Computed values

| Compound | Space group | Theory | Remark | Bulk modulus [GPa] |
|---|---|---|---|---|
| Zr6RuAlC4 | P-6m2 | DFT (PBEsol) | - | 173 |
| BiInSb2Te6 | Imm2 | DFT (PBEsol) | - | 49 |
| Ag2InBO4 | I-4 | SevenNet-0 (machine-learned potential) | doubtful: the cell is unstable against strain in DFT | 119 |
| PbCuAgGeS3Se | P1 | PET-OMat-S (machine-learned potential) | - | 19 |
| Cs3Rb2AgSb2 | R-3m | DFT (PBEsol) | - | 15 |
| Zr3HfCN3 | I4mm | DFT (PBEsol) | - | 264 |
| Tl2Ga3P3S3 | Pm | DFT (PBEsol) | - | 44 |
| ThOsH6 | R-3m | HSE06 hybrid DFT | - | 111 |